Compound; Space group; Case; Theory; Result
SrAcFeTaO6; P-1; -; r2SCAN+U; "largest local moment 3.45 Bohr magnetons; net magnetization 0.00 T; energy advantage of parallel spin alignment over the best alternative arrangement -5 meV per magnetic atom"
MnFe; Imma; (001) surface; r2SCAN meta-GGA; WF 4.12 eV
trigonal C₂Hf₂MgTa₂; P3̄m1; -; r2SCAN meta-GGA; ΔHf -0.60 eV per atom
tetragonal HfMgZn₂; P4/mmm; -; r2SCAN meta-GGA; ΔHf -0.19 eV per atom